the gas-phase dissociation Bi(SH)2⁻ → Bi(SH)⁻ + SH | ωB97M-V//ωB97X-D3(BJ) (remark: not checked against measurements) | energy of dissociation at 0 K: 2.54 eV
gas-phase dissociation InMeBr⁻ → InMe + Br⁻ | ωB97M-V//ωB97X-D3(BJ) (remark: not checked against measurements) | energy of dissociation at 0 K: 1.13 eV
gas-phase dissociation ScCl3(OMe2)⁺ → ScCl3⁺ + Me2O | ωB97M-V//ωB97X-D3(BJ) (remark: not checked against measurements) | energy of dissociation at 0 K: 2.47 eV
gas-phase dissociation As(OEt)⁺ → As + OEt⁺ (rearranged) | ωB97M-V//ωB97X-D3(BJ) (remark: not checked against measurements) | energy of dissociation at 0 K: 1.18 eV
the gas-phase dissociation ZrF(OH)⁺ → Zr(OH)⁺ + F | ωB97M-V//ωB97X-D3(BJ) (remark: not checked against measurements) | energy of dissociation at 0 K: 6.20 eV
gas-phase dissociation Si(iBu)Cl3⁺ → Si(iBu)Cl2⁺ + Cl | ωB97M-V//ωB97X-D3(BJ) (remark: not checked against measurements) | energy of dissociation at 0 K: 1.73 eV
the gas-phase dissociation Hf(SH)2⁺ → Hf(SH) + SH⁺ | ωB97M-V//ωB97X-D3(BJ) (remark: not checked against measurements) | energy of dissociation at 0 K: 7.24 eV
the gas-phase dissociation Si2H5(NiPr2)⁺ → SiH2(NiPr2)⁺ + SiH3, parent molecule: (diisopropylamino)disilane | ωB97M-V//ωB97X-D3(BJ) (remark: not checked against measurements) | energy of dissociation at 0 K: 1.60 eV
the gas-phase dissociation SiF3(SMe)⁺ → SiF3⁺ + SMe | ωB97M-V//ωB97X-D3(BJ) (remark: not checked against measurements) | energy of dissociation at 0 K: 3.29 eV
CF₃SH⁻(g, loosely bound complex) → CF₂SH(g) + F⁻(g), parent molecule: trifluoromethanethiol | ωB97M-V//ωB97X-D3(BJ) (remark: not checked against measurements) | energy of dissociation at 0 K: 2.64 eV
gas-phase dissociation Ga(iPr)3⁻ → Ga(iPr)2 + iPr⁻ | ωB97M-V//ωB97X-D3(BJ) (remark: not checked against measurements) | energy of dissociation at 0 K: 3.17 eV
the gas-phase dissociation MoOCl(NMe2)⁺ → MoO(NMe2) + Cl⁺ | ωB97M-V//ωB97X-D3(BJ) (remark: not checked against measurements) | energy of dissociation at 0 K: 9.98 eV
gas-phase dissociation Si(tBu)F2⁺ → SiF2⁺ + tBu | ωB97M-V//ωB97X-D3(BJ) (remark: not checked against measurements) | energy of dissociation at 0 K: 4.85 eV
CH₃I⁺ → CH₂I⁺ + H (gas phase) | ωB97M-V//ωB97X-D3(BJ) (remark: not checked against measurements) | energy of dissociation at 0 K: 3.34 eV
gas-phase dissociation Si(nPr)(OMe)3⁺ → Si(nPr)(OMe)2⁺ + OCH3 | ωB97M-V//ωB97X-D3(BJ) (remark: not checked against measurements) | energy of dissociation at 0 K: 1.96 eV
gas-phase dissociation thd⁻ → (CH3)3CC(O)CHCO + tBu⁻, parent molecule: the neutral radical of the 2,2,6,6-tetramethyl-3,5-heptanedionato ligand | ωB97M-V//ωB97X-D3(BJ) (remark: not checked against measurements) | energy of dissociation at 0 K: 3.82 eV